First-principles data

crystal	theory	result
Zr on Mo's site beside O on S's site in free-standing monolayer 2H-MoS2	dielectric-dependent range-separated hybrid r2SCAN	most stable charge with Fermi level in mid gap -1 e; highest stable charge 1 e; lowest stable charge -2 e
single Ni atom adsorbed on free-standing monolayer 2H-WS2 under −2% biaxial strain	rev-vdW-DF2	most stable charge with Fermi level in mid gap 0.00 e
single Mn atom adsorbed on a suspended 2H-WSe2 monolayer	r2SCAN+rVV10	most stable charge with Fermi level in mid gap 1 e